First-principles data

(010)-oriented Co6 Ta1 Ti5 surface (Cmmm), 18.8 Å film / PBEsol / density of states within about 0.2 eV of the Fermi level 1.085 states/eV per atom / spin polarisation near the Fermi level 10.72 % / largest spin moment on one atom 0.797 μB
Ag2 Au4 Ca1 (I4/mmm) / rev-vdW-DF2 / density of states within about 0.2 eV of the Fermi level 0.323 states/eV per atom
(110)-oriented Ag8 Sc1 Zn2 surface (C2/m), 7.9 Å film / r2SCAN / density of states within about 0.2 eV of the Fermi level 0.443 states/eV per atom
(100)-oriented C2 Ca1 Ru2 surface (I4/mmm), 5.7 Å film / HSE06 / density of states within about 0.2 eV of the Fermi level 0.409 states/eV per atom
(10-10)-oriented Ga3 Ge2 Sc3 Zn1 surface (P-62m), 11.8 Å film / r2SCAN+D3(BJ) / density of states within about 0.2 eV of the Fermi level 0.396 states/eV per atom
Ta2Co3Si (P63/mmc), (10-10) surface, 8.3 Å film / HISS / density of states within about 0.2 eV of the Fermi level 0.527 states/eV per atom
TiAg4 (I4/m), (100) surface, 12.8 Å film / HSEsol (remark: doubtful: the average over energy may be far from the value at the Fermi level itself, and can even change the other way) / density of states within about 0.2 eV of the Fermi level 0.455 states/eV per atom
Ba1 Pd1 Zn2 (R3m) / rev-vdW-DF2 / density of states within about 0.2 eV of the Fermi level 0.596 states/eV per atom / mean Fermi velocity 5.192 10⁵ m/s
Ni3CuAl2 (P4/mmm), (110) surface, 8.2 Å film / MS-B86bl / density of states within about 0.2 eV of the Fermi level 0.508 states/eV per atom
(001)-oriented Ge1 Pt1 Sb1 surface (P2_1/c), 5.8 Å film / LDA / density of states within about 0.2 eV of the Fermi level 0.223 states/eV per atom
Fe10 Si1, slab model of the (100) surface, about 10 Å thick, with Ru for the outermost Fe / r2SCAN / density of states within about 0.2 eV of the Fermi level 0.625 states/eV per atom / spin polarisation near the Fermi level -32.54 % / largest spin moment on one atom 3.027 μB
Al4 Mn1 (I4/m) / LDA / density of states within about 0.2 eV of the Fermi level 0.565 states/eV per atom / spin polarisation near the Fermi level -31.62 % / largest spin moment on one atom 1.196 μB